compound, space group, case, functional, remark, result
Ni5Al6, P-3m1, spin-orbit: if heavy, isotropic Eliashberg theory in r2SCAN, -, "isotropic Eliashberg Tc (r2SCAN, SOC-corrected where applicable) 0.0 K"
CrP3O9, #9, -, r2SCAN+U, without LO-TO splitting, maximum zone-center phonon frequency (no LO-TO splitting) 1335 cm⁻¹
CaBe2N2, #140, "gap: HSE06, wavelength: 589, thickness: 500", r2SCAN with independent particles and HSE06's gap, -, polarization-dependent absorption edge shift 0.20 eV; linear absorption coefficient at a wavelength of 589 nm 0.00 per μm; photovoltaic efficiency limit for an absorber thickness of 500 nm 0.0 %; high-frequency dielectric constant ε∞ in the independent-particle approximation 4.46; νd 23.6
Y3Mg2Cu3, #63, -, r2SCAN, the magnetic order is undecided, highest magnetic moment on any atom 0.09 Bohr magnetons; magnetization 0.03 T; magnitude of the spin polarization at the Fermi level 6 %
ordered MgGe0.5Si0.5N2, #7, temperature: 300, r2SCAN, -, "κL along the highest-κ direction at 300 K (r2SCAN, BTE) 58.82 W/(m K); κL (avg., isotopically pure, 300 K, r2SCAN-BTE) 59.68 W/(m K); four-phonon contribution to the total scattering rate of heat-carrying phonons at 300 K (BTE, r2SCAN) 1.8 %; phonon mean free path at which the normalized cumulative κL reaches 0.5 (BTE with r2SCAN, T = 300 K) 275.9 nm; lattice thermal conductivity along the a axis at 300 K from the Boltzmann transport equation with r2SCAN 57.57 W/(m K); b-axis lattice thermal conductivity at 300 K from the Boltzmann transport equation with r2SCAN 52.38 W/(m K)"
Cu2CdSiSeS3, Cm, temperature: 300, r2SCAN, -, "lattice thermal conductivity along the c axis at 300 K (BTE, r2SCAN) 3.65 W/(m K)"
Ag2SO4, Fd-3m, -, r2SCAN, -, maximum acousto-optic figure of merit M2 for longitudinal waves 1.58 10⁻¹⁵ s³/kg; highest value of the Brillouin figure n⁷p²/(ρv) 20.3 10⁻⁹ m² s/kg; pressure derivative of the average refractive index (dn/dP) 2.65 10⁻³ per GPa; maximum stress-optic constant C 16.56 per TPa
Ba5Nb2O9(O2), C2/c, -, HSE06, -, calculated min. direct gap 4.23 eV; calculated energy gap including spin-orbit interaction 4.23 eV
Ho2IrCu, #11, -, r2SCAN, -, shear modulus G 29 GPa; modulus of elasticity in tension 79 GPa
W2Si, Fddd, -, r2SCAN, -, "Ep,mid/Ep,max of the three principal plasma energies 0.83; total solar absorptance of a smooth, flat surface 40 %; daylight transmittance at a film thickness of 10 nm 22 %; localised surface plasmon Q factor (−ε1/ε2) for 633 nm light 0.00; power reflection coefficient at 633 nm 56 %; variation of reflectance R with polarisation at 633 nm 3 points"
Sr2Zn(OH)6, #14, "element: O, site: O3", BSE on r2SCAN, -, BSE core-exciton binding energy of the first O K-edge peak -0.3 eV; oxygen K-edge XANES linear dichroic signal 2.79 Mb
NiPdSi2, #11, "(011) surface plane, spin-paired calculation", r2SCAN, -, vacuum work function 4.8 eV